Calculated properties

The Ti_Hf–Mg_Hf center in polar orthorhombic hafnium oxide (space group #29) (most stable geometry for each charge state) was studied in HSE06 hybrid DFT (remark: the pair may not be bound; the supercell may bias an open shell's anisotropy; not checked against measurements), where its slope of the formation energy with tensile biaxial strain in the (001) plane (charge -3, Fermi level at the valence band top) equals -35 meV/% and its slope of the formation energy with tensile strain under uniaxial stress along [100] (charge -3, Fermi level at the valence band top) equals 38 meV/%. Within HSE06 hybrid DFT, near-interfacial O_i defect in an a-HfO2/a-InGa3Zn2O8 stack (6.3 Å into the amorphous InGa3Zn2O8 from interface 1, bonded to 1 Ga + 1 O at charge +1, bonded to 1 Ga + 1 In + 2 Zn at charge -2) (remark: one site in one model; a metastable level; includes a wider rearrangement of the stack; the defect moves or rebonds away from this site; not converged with the cell's size; its depth differs with its charge; this method missed its lab check; includes rebonding) is found to have a vertical level above valence band of amorphous InGa3Zn2O8 (charge -1 to -2) of 3.18 eV, a relaxation energy after the vertical transition (charge -1 to -2) of 1.77 eV and a mass-weighted displacement ΔQ between the charge states (-1/-2) of 12.6 amu^½ Å. Within r2SCAN ΔSCF on r2SCAN+rVV10 geometries, a surface Al atom (bonded to 4 O; 3.0 Å below the adsorbate-free surface's top heavy atom) beside the adsorbed product of the step O-H* + InMe3 → O-InMe2* + CH4 on amorphous Al2O3 with 7.2 OH per nm² (coverage 0.90 per nm²) (remark: its lab check passed, but had no case like this; one small patch, and a learned potential made the glass; the surface is metastable, as it has a lower form; the product may have lower forms) is found to have a core-level Al 2p3/2 binding-energy shift (relative to the substrate's own line) of 0.44 eV, an initial-state part of the Al 2p3/2 shift (relative to the substrate's own line) of 0.30 eV and a final-state (screening) part of the Al 2p3/2 shift (relative to the substrate's own line) of 0.14 eV. Within r2SCAN on r2SCAN+rVV10 geometries, Hf replacing Zn at the 180° (21-30) DW in wurtzite-phase ZnO (IDB*-type boundary kinked every 2½ cells, advancing by displacement of its kinks, defect in the +2 charge state, 89 Å² of wall per defect) (remark: not checked against measurements; uncorrected for its images' field, which can attract the wall) is found to have a barrier for the wall to step through the defect (easier direction) of 0.099 eV, a barrier for the wall to step through the defect (harder direction) of 0.101 eV, a highest overall climb for the wall to pass the defect (easier direction) of 0.776 eV and a highest overall climb for the wall to pass the defect (harder direction) of 0.776 eV. A Ni_Y center in cubic yttrium oxide (space group #206) (on Y bonded to 6 O at 2.28 Å on average, magnetization 1 μB per cell at charge -2 and 0 μB per cell at charge -3, not the lowest-energy form at charge -3) was studied in DD-r2SCAN (remark: it has rearranged away from the named sites; such barriers missed their lab check, and real ones can be far lower), where its classical capture barrier from the configuration-coordinate curves (electron capture at charge -2) equals 0.30 eV. Within r2SCAN ΔSCF on r2SCAN+rVV10 geometries, an N atom (bonded to 2 C and Hf, and to Ir of the surface; one of 2 alike) of intact adsorbed HfCp(NMe2)3 on bare Ir(111) slab (adsorbate coverage of 0.98 per nm²) (remark: not checked against measurements; partly dissociated, with a bond stretched by over 18%) is found to have a core-level N 1s binding-energy shift (relative to N bonded to 2 C and Hf in gaseous HfCp(NMe2)3, a mean over 3 such atoms, after adding the adsorbate-free surface's work function) of 0.88 eV, an initial-state part of the N 1s shift (relative to N bonded to 2 C and Hf in gaseous HfCp(NMe2)3, a mean over 3 such atoms, after adding the adsorbate-free surface's work function) of 3.21 eV and a final-state (screening) part of the N 1s shift (relative to N bonded to 2 C and Hf in gaseous HfCp(NMe2)3, a mean over 3 such atoms, after adding the adsorbate-free surface's work function) of -2.33 eV. The O_i–Si_In center in c-indium oxide (charge -1, C1 symmetry, atom: the defect's Si, with 4 O as neighbours) was studied in r2SCAN meta-GGA (remark: further local modes may be missing), where its single-atom (Einstein) wavenumber (stiffest axis, with all other atoms held) equals 668 cm-1, its single-atom (Einstein) wavenumber (middle axis, with all other atoms held) equals 625 cm-1 and its single-atom (Einstein) wavenumber (softest axis, with all other atoms held) equals 595 cm-1. Within r2SCAN meta-GGA, C on Si's site with added H near the interface of pseudomorphic Si0.75Ge0.25 on Si(001) (3.4 Å from interface 1 on the Si0.75Ge0.25 side) (remark: one site in one model; not checked against measurements) is found to have a passivation reaction energy (negative if exothermic) exchanging atoms with H2 molecules (Fermi level at mid-gap of Si0.75Ge0.25) of 0.52 eV. Within DFT (PBEsol), a 5-atom Sb cluster on Rh(111) (lowest flat-lying form) is found to have a shortest Sb-Sb distance within the cluster of 3.18 Å, a shortest distance to a surface Rh atom of 2.53 Å, a net Bader charge on the cluster of 1.98 e, a net Hirshfeld spin moment on the cluster of 0.0 μB and an adhesion energy against the free cluster frozen in this shape (positive if bound) of 18.65 eV. Within r2SCAN meta-GGA, Ag_Ge at the perfect screw dislocation in germanium (space group #227) (Burgers vector 1/2⟨110⟩, line along ⟨110⟩, core structure: glide set, reconstructed with a double period, one defect per 16.1 Å of line) (remark: this method missed its lab check in Si) is found to have a binding energy to the dislocation (positive if they attract, charge 0) of 1.38 eV. Within r2SCAN meta-GGA, a Zn atom (bonded to 4 O; 2.96 Å from the defect) at interstitial H (charge -1; as H on metal; nearest metals Ga at 1.6 Å, In at 1.9 Å, Zn at 2.7 Å, Zn at 3.0 Å and Ga at 3.2 Å) in amorphous In-Ga-Zn oxide (In:Ga:Zn = 2:1:3) (remark: such values missed their lab check; a learned potential made the glass; usually not the lowest form at this charge; the sign means little, as η is near 1) is found to have a quadrupole coupling C_Q of ⁶⁷Zn of 10.3 MHz and a field-gradient asymmetry η of 0.93. Within LDA on r2SCAN+rVV10 geometries, a wurtzite-type Al0.67Sc0.33N(0001) capacitor with Ti-terminated TiN(111) electrodes at zero bias (8 cation planes, ordered alloy, zigzag minority-cation chains, rock-salt TiN matched to film, abrupt, single domain, Ta-for-metal swap in the first electrode plane at the top interface, polarized toward the top interface) (remark: the same calculation in HSE06 missed its lab check; the electrode is strained by up to 5.6%) is found to have an electron barrier (interface that the polarization points away from) of 0.48 eV, an electron barrier (interface that the polarization points toward) of 1.28 eV, a hole barrier (interface that the polarization points away from) of 2.36 eV and a hole barrier (interface that the polarization points toward) of 1.55 eV. Within DFT (PBEsol), magnesium and germanium co-doped AlN, rocksalt phase, at 16.7% and 16.7% of the cation sites, respectively (cell and ions relaxed to zero stress, single Al32Mg8Ge8N48 SQS cell) (remark: the same calculation in HSE06 missed its lab check) is found to have a theoretical band gap (counting any defect levels) of 2.37 eV. The band of the antisymmetric Si-C stretch of CH3 bonded to Si (mixed with the rock of CH3 bonded to Si; 2 modes per cell) at the reacting site after the step O-H* + SiMe3(NMe2) → O-SiMe3* + HNMe2 on hydroxylated (0001) face of La2O3 in the hexagonal phase with an areal density of 10.0 OH per nm² (1.2 nm² per periodic cell) was studied in rev-vdW-DF2 (remark: one of several forms of this termination; the product may have lower forms), where its mean length of the stretching bonds equals 1.890 Å. Within HSE06 on r2SCAN geometries, a Zn atom (bonded to 4 O; to 5 O without the defect; 2.27 Å from the defect) at an O vacancy holding one H (charge +1; as H on metal; the missing O was bonded to 2 Ga and 2 Zn; nearest metals Zn at 1.7 Å, Ga at 1.9 Å, Ga at 2.3 Å, Zn at 2.4 Å and Ga at 3.4 Å) in a-InGaZnO (In:Ga:Zn = 1:3:2) (remark: such values missed their lab check; a learned potential made the glass) is found to have a quadrupole coupling C_Q of ⁶⁷Zn of -16.1 MHz. Within r2SCAN meta-GGA, Pd-segregated Ru(0001)/α-quartz SiO2(0001) coincidence interface, O-terminated (Γ = 1/0.82 atoms/nm², 13:4 interface supercell, twisted by 13.9°, SiO2 lattice strained -0.9% and -0.9%) (remark: not checked against measurements; an idealized interface, with no sites tried inside the SiO2) is found to have a segregation energy from a substitutional site in bulk Ru (negative if bound) (most stable site) of -0.82 eV. Within ωB97M-V//ωB97X-D3(BJ), the gas-phase protolysis Pt(MeCp)(CH3)I2 + HI → Pt(MeCp)I3 + CH4 is found to have a Eckart tunneling factor at the highest transition state (100 °C) of 1.7, a Eckart tunneling factor at the highest transition state (200 °C) of 1.4, a Eckart tunneling factor at the highest transition state (300 °C) of 1.2 and a Eckart tunneling factor at the highest transition state (400 °C) of 1.2. A S_i center in tantalum carbide (space group #225) (kick-out configuration with S on the C site, in equilibrium with 1 bar H2S and 1 bar H2, provided no compound precipitates) was studied in r2SCAN+rVV10 on rescaled r2SCAN geometries (remark: not checked against measurements; the small cell strains the interstitial, raising its energy), where its log10 of the solubility in S atoms per host atom (100 °C) equals -97.1, its log10 of the solubility in S atoms per host atom (400 °C) equals -54.8 and its log10 of the solubility in S atoms per host atom (800 °C) equals -35.0. Within G0W0@ωB97X-D3(BJ)//ωB97X-D3(BJ), gaseous Ta(NEtMe)3 (name: tris(ethylmethylamido)tantalum) (remark: not checked against measurements) is found to have a binding energy of occupied level 13 (counted from the highest, with levels of like energy grouped) of 14.7 eV, a binding energy of occupied level 14 (counted from the highest, with levels of like energy grouped) of 15.1 eV, a binding energy of occupied level 15 (counted from the highest, with levels of like energy grouped) of 15.6 eV, a binding energy of occupied level 16 (counted from the highest, with levels of like energy grouped) of 15.9 eV, a binding energy of occupied level 17 (counted from the highest, with levels of like energy grouped) of 16.3 eV and a binding energy of occupied level 18 (counted from the highest, with levels of like energy grouped) of 19.2 eV. Within LAK ΔSCF on r2SCAN geometries, a Ta atom (bonded to 1 H at 1.91 Å, 5 N at 2.08 to 2.48 Å and 1 Ta at 2.84 Å; bonded to the added H; in the electrode's outer plane) at interstitial H (1.8 Å into the monoclinic HfO2(001) from the electrode's outer plane) in a stack of monoclinic HfO2(001) between TaN(001) electrodes (remark: atoms' shifts narrowly missed their lab check; one small model of the interface; the stack has a lower, rebuilt form) is found to have a difference of the Ta 4f binding energy from that of gaseous TaF5 (the solid's counted from the Fermi level, and the gas's from the vacuum level) of -11.76 eV and a core-level Ta 4f binding-energy shift (relative to the mean line inside the electrode without the defect) of 0.11 eV. Within harmonic transition-state theory on RPBE//rev-vdW-DF2, the reaction Ta(NH3)Cp(CO)4* → Ta(NH3)Cp(CO)3* + CO* on N-terminated ε-TaN(10-11) is found to have a log10 of the forward rate constant in s⁻¹ (200 °C) of 10.9, a log10 of the forward rate constant in s⁻¹ (300 °C) of 11.2, a log10 of the forward rate constant in s⁻¹ (400 °C) of 11.4 and a log10 of the backward rate constant in s⁻¹ (300 °C, per site at unit coverages) of 6.1. Ti in solid solution in diniobium nitride (space group #162) (Δμ_i ≤ 0 and vacancy E_f ≥ 0 as the only bounds on the rich limits, no limits from other compounds) was studied in optB86b-vdW on r2SCAN geometries (remark: not checked against measurements), where its equilibrium activation energy of diffusion as an interstitial, from its most stable site (Nb-rich) equals 7.13 eV and its equilibrium activation energy of diffusion as an interstitial, from its most stable site (N-rich) equals 8.71 eV. The C_O–Be_Ga center in β-gallium oxide (charge +1, on the O site with 3 Ga at 1.84 to 1.94 Å and the Ga site with 4 O at 1.84 to 1.87 Å, atom: Be with 2 O at 1.52 to 1.55 Å and 1 C at 1.68 Å, part of the defect) was studied in r2SCAN meta-GGA, where its Bader charge of Be (ground state) equals 1.69 e. Within HSE06 hybrid DFT, O-deficient site (V_O) with added N close to the a-SiO2/a-InGaZnO4 interface (distance from interface 2 into the amorphous InGaZnO4: 6.3 Å) (remark: one site in one model; an unsure charge correction; a lower structure may be missing; includes a wider rearrangement of the stack; its depth differs with its charge; not checked against measurements) is found to have a passivation reaction energy (negative if exothermic) exchanging atoms with N2 molecules (Fermi level at mid-gap of amorphous InGaZnO4) of 0.77 eV and a passivation reaction energy (negative if exothermic) from NH3, releasing 3/2 H2 (Fermi level at mid-gap of amorphous InGaZnO4) of 1.88 eV. Within rev-vdW-DF2, MoO2Cl2* dissociation into MoOCl2* and O* on the Si-terminated (112) surface of tetragonal MoSi2 with 4.8 preadsorbed Cl atoms per nm² (slab cell with a surface area of 1.24 nm²) (remark: the saddle has no imaginary mode on a rigid slab; the surface itself rearranges; the layer rearranges into a higher form than its reference, and a lower one may exist) is found to have a zero-point correction to the forward barrier of -0.02 eV. Within HSE06 ΔSCF on r2SCAN geometries, a Ga atom (with a share of the trapped electrons; neighbours O at 1.86, 1.88 and 1.95 Å; nearest metal Ga at 2.60 Å; 1.54 Å from the defect) at an O vacancy (charge 0; the missing O was bonded to 1 In and 2 Ga; nearest metals Ga at 1.5 Å, Ga at 1.7 Å, In at 2.7 Å, Ga at 3.3 Å and Zn at 3.6 Å) in amorphous In-Ga-Zn oxide (In:Ga:Zn = 3:2:1) (remark: not checked against measurements; a learned potential made the glass) is found to have a core-level Ga 2p binding-energy shift (relative to its element's mean in the defect-free film) of -0.72 eV. Within TASK, V_N near the Si2N2O/Si(001) interface (at a depth of 2.4 Å in amorphous Si2N2O from interface 1, 3-fold coordinated by Si) (remark: one site in one model; one charge is only metastable; the defect moves or rebonds away from this site; the same calculation in HSE06 missed its lab check) is found to have a transition level above valence band of Si (+1/0) of 1.39 eV. Within r2SCAN meta-GGA, an In atom (with a share of the trapped electrons; neighbours O at 2.07, 2.17 and 2.18 Å; nearest metal In at 2.89 Å; 1.57 Å from the defect) at an O vacancy with one H 2.6 Å away (charge -1; as H on metal; the missing O was bonded to 2 In and 2 Zn; the metals nearest to the vacant site are In at 1.6 Å, In at 1.9 Å, Zn at 2.6 Å, Zn at 2.7 Å and Zn at 2.9 Å) in a-InGaZnO (In:Ga:Zn = 5:1:6) (remark: not checked against measurements; a learned potential made the glass; it may ionize in a larger cell; metals trap two of the electrons, and in HSE06 such forms are almost never as stable as charge +1; without the cell's charged background, about 0.2 eV higher per unit of positive charge; with the core hole its sign may differ) is found to have an initial-state In 1s binding-energy shift (relative to its element's mean in the defect-free film) of -0.03 eV and an initial-state In 1s binding-energy shift (relative to the same atom without the defect) of 0.28 eV. Within r2SCAN+rVV10//rev-vdW-DF2, the elementary step PH3* → PH2* + H* on the Al/Cu-terminated θ-CuAl2(101) surface (remark: the same calculation in rev-vdW-DF2 missed its lab check) is found to have an activation barrier from the adsorbed reactant of 0.60 eV and an energy of the transition state relative to the gas-phase reactant of -0.18 eV. Within DD-PBE0 on HSE06 geometries, the H_i–Al_Si center in hafnon (hafnium silicate) (charge state +1, total spin 1/2, approximate point group C1) is found to have a net spin on all the Al atoms of 0.00 electrons, a net spin on all the H atoms of 0.00 electrons, a net spin on all the Hf atoms of -0.02 electrons, a net spin on all the O atoms of 1.02 electrons and a net spin on all the Si atoms of 0.00 electrons. Within r2SCAN+rVV10//rev-vdW-DF2, CH3CH(CH3)NCCH3 on the Al-terminated (10-11) surface of Ni2Al3 (remark: the same calculation in rev-vdW-DF2 missed its lab check) is found to have a formation energy (against CH4(g), NH3(g) and H2(g)) of 3.21 eV. Within ωB97M-V//r2SCAN+rVV10, the etch step *TiCl2 + HCl(g) → *TiCl2-Cl + H (on 1 O), where Cl is shared with Ti (HCl splitting its H-Cl bond) on chlorine-covered rutile TiO2(110) with 2.6 on-top and 2.6 bridge-site Cl atoms per nm² (initial bonds (Å) of one Ti at the site: O 1.83, O 1.84, O 1.96, O 2.01, Cl 2.47, Cl 2.50, cell area (nm²): 1.15) (remark: not checked against measurements; includes the strain of a crowded layer; sensitive to the slab's thickness) is found to have an adsorption energy before reaction (negative if bound) of -0.57 eV.